| crystal | symmetry | case | functional | result | lab value |
|---|---|---|---|---|---|
| Nb2MoPt | Fm-3m | - | r2SCAN meta-GGA | calculated density 11.85 g/cm3; nearest-neighbor distance averaged over all atoms 2.789 Å; lattice parameter a 6.441 Å; Nb-site bond length averaged over the 8 nearest neighbours 2.789 Å | - |
| Sb<sub>2</sub>BiPTe<sub>2</sub>Se<sub>4</sub> | Cm | - | r²SCAN+D3(BJ) | calculated density 6.059 g/cm3; nearest-neighbor distance averaged over all atoms 2.652 Å; lattice parameter a 14.24 Å; b 4.038 Å; c-axis length 10.13 Å; cell angle beta (conventional cell) 96.94 ° | - |
| Ti<sub>3</sub>Ta<sub>6</sub>MoW<sub>2</sub> | Immm | - | r2SCAN meta-GGA | calculated density 13.65 g/cm3; nearest-neighbor distance averaged over all atoms 2.736 Å; lattice parameter a 4.623 Å; b 9.127 Å; c-axis length 9.758 Å; avg. distance from Mo to its 8 NNs 2.767 Å | - |
| chalcopyrite MgSiN<sub>2</sub> | - | - | HSE06 hybrid DFT | calculated density 3.171 g/cm3; nearest-neighbor distance averaged over all atoms 1.834 Å; lattice parameter a 4.592 Å; c-axis length 7.987 Å; Mg-site bond length averaged over the 4 nearest neighbours 2.093 Å | MgSiN2 (Pna21): density 3140 kg/m³ (ceramic, 300 K) |
| Ba<sub>5</sub>SrSe<sub>2</sub>Te<sub>4</sub> | C2/m | - | r2SCAN meta-GGA | calculated density 4.915 g/cm3; nearest-neighbor distance averaged over all atoms 3.359 Å; lattice parameter a 8.436 Å; b 14.58 Å; c-axis length 8.434 Å; cell angle beta (conventional cell) 110.0 ° | - |
| Sn5Se3Te2 | Immm | - | r2SCAN meta-GGA | calculated density 6.152 g/cm3; nearest-neighbor distance averaged over all atoms 3.045 Å; lattice parameter a 4.356 Å; b 6.185 Å; c-axis length 21.75 Å; Sn-site bond length averaged over the 6 nearest neighbours 3.085 Å | - |
| Fr2Tl2I3Br | Pm | - | r2SCAN meta-GGA | calculated density 5.432 g/cm3; nearest-neighbor distance averaged over all atoms 3.562 Å; lattice parameter a 9.011 Å; b 5.204 Å; c-axis length 9.086 Å; cell angle beta (conventional cell) 109.3 ° | - |
| Nb<sub>4</sub>TiMo<sub>3</sub> | P4/mmm | - | r2SCAN meta-GGA | calculated density 8.696 g/cm3; nearest-neighbor distance averaged over all atoms 2.774 Å; lattice parameter a 3.228 Å; c-axis length 12.96 Å; Ti-site bond length averaged over the 8 nearest neighbours 2.859 Å | - |
| V<sub>4</sub>GaSn | P4/mmm | - | r2SCAN meta-GGA | calculated density 7.386 g/cm3; nearest-neighbor distance averaged over all atoms 2.599 Å; lattice parameter a 3.194 Å; c-axis length 8.644 Å; Sn-site bond length averaged over the 10 nearest neighbours 2.816 Å | - |
| Y<sub>6</sub>CoO<sub>12</sub> | R-3 | - | r2SCAN meta-GGA | calculated density 5.239 g/cm3; nearest-neighbor distance averaged over all atoms 2.070 Å; lattice parameter a 9.638 Å; c-axis length 9.272 Å; Y-site bond length averaged over the 7 nearest neighbours 2.323 Å | - |
| YCoP<sub>2</sub> | I-4m2 | - | DFT (PBEsol) | calculated density 5.448 g/cm3; nearest-neighbor distance averaged over all atoms 2.350 Å; lattice parameter a 3.758 Å; c-axis length 9.058 Å; Co-site bond length averaged over the 4 nearest neighbours 2.163 Å | - |
| CaSnSe<sub>2</sub> | R-3m | - | r2SCAN meta-GGA | calculated density 4.825 g/cm3; nearest-neighbor distance averaged over all atoms 2.994 Å; lattice parameter a 4.239 Å; c-axis length 21.01 Å; Ca-site bond length averaged over the 6 nearest neighbours 2.979 Å | - |
| ordered LaMn<sub>2</sub>Al<sub>1.5</sub>Ga<sub>0.5</sub>C | I4mm | - | r2SCAN meta-GGA | calculated density 5.700 g/cm3; nearest-neighbor distance averaged over all atoms 2.370 Å; lattice parameter a 5.825 Å; c-axis length 11.54 Å; avg. distance from Al to its 4 NNs 2.580 Å; avg. distance from Ga to its 4 NNs 2.576 Å | - |
| Al2ZrN2 | R-3m | - | r²SCAN+D3(BJ) | calculated density 5.009 g/cm3; nearest-neighbor distance averaged over all atoms 2.028 Å; lattice parameter a 2.976 Å; c-axis length 22.47 Å; Al-site bond length averaged over the 3 nearest neighbours 1.939 Å | - |
| CaHOBr | P6<sub>3</sub>mc | - | HSE06 hybrid DFT | calculated density 3.233 g/cm3; nearest-neighbor distance averaged over all atoms 1.778 Å; lattice parameter a 3.931 Å; c-axis length 10.52 Å; Ca-site bond length averaged over the 3 nearest neighbours 2.357 Å | - |
| Y<sub>2</sub>ScAl<sub>6</sub> | P6/mmm | - | r2SCAN meta-GGA | calculated density 3.538 g/cm3; nearest-neighbor distance averaged over all atoms 2.759 Å; lattice parameter a 7.825 Å; c-axis length 3.404 Å; Al-site bond length averaged over the 3 nearest neighbours 2.608 Å | - |
| Sr5MgSe4S2 | C2/m | - | r2SCAN meta-GGA | calculated density 4.139 g/cm3; nearest-neighbor distance averaged over all atoms 2.938 Å; lattice parameter a 7.480 Å; b 12.88 Å; c-axis length 7.474 Å; cell angle beta (conventional cell) 110.2 ° | - |
| Ga<sub>2</sub>O<sub>3</sub> | R3m | - | r2SCAN meta-GGA | calculated density 6.065 g/cm3; nearest-neighbor distance averaged over all atoms 1.945 Å; lattice parameter a 3.151 Å; c-axis length 17.90 Å; mean radius of the first coordination shell around the gallium site 1.987 Å | Ga2O3 (hexagonal): density 6440 kg/m³ |
| PbGe<sub>3</sub>Sn<sub>2</sub>S<sub>2</sub>Se<sub>4</sub> | Amm2 | - | r2SCAN meta-GGA | calculated density 5.737 g/cm3; nearest-neighbor distance averaged over all atoms 2.639 Å; lattice parameter a 5.820 Å; b 5.818 Å; c-axis length 17.82 Å; avg. distance from Pb to its 6 NNs 2.957 Å | - |
| Hf<sub>2</sub>Si | I4/mcm | - | r2SCAN meta-GGA | calculated density 11.50 g/cm3; nearest-neighbor distance averaged over all atoms 2.724 Å; lattice parameter a 6.555 Å; c-axis length 5.175 Å; Hf-site bond length averaged over the 15 nearest neighbours 3.167 Å | density 11.7 g/cm³ (tetragonal, calculated from lattice constants), a = 6.553, c = 5.186 Å (Al2Cu type) |
| MgOsO<sub>4</sub> | P2/c | - | r2SCAN meta-GGA | calculated density 7.114 g/cm3; nearest-neighbor distance averaged over all atoms 1.899 Å; lattice parameter a 4.553 Å; b 5.593 Å; c-axis length 5.110 Å; cell angle beta (conventional cell) 92.46 ° | - |
| ordered Cd<sub>0.25</sub>Zn<sub>0.75</sub>O | Amm2 | - | r2SCAN meta-GGA | calculated density 5.721 g/cm3; nearest-neighbor distance averaged over all atoms 1.986 Å; lattice parameter a 3.316 Å; b 7.860 Å; c-axis length 8.296 Å; Cd-site bond length averaged over the 4 nearest neighbours 2.176 Å | - |
| fcc Pt | - | (110)-plane biaxial strain: +1% | r2SCAN meta-GGA | calculated density 21.02 g/cm3; nearest-neighbor distance averaged over all atoms 2.753 Å; minimum distance from Pt to its nearest neighbors 2.753 Å; maximum first-shell Pt–neighbour separation r<sub>max</sub> 2.814 Å; strain component in the direction normal to (110) -1.184 % | unstrained Pt (native platinum, Fm-3m): density 21.5 g/cm³ |
| Ag<sub>2</sub>Pt<sub>5</sub>Cu | I4/mmm | - | r2SCAN meta-GGA | calculated density 17.05 g/cm3; nearest-neighbor distance averaged over all atoms 2.766 Å; lattice parameter a 5.532 Å; c-axis length 7.989 Å; Ag-site bond length averaged over the 12 nearest neighbours 2.785 Å | - |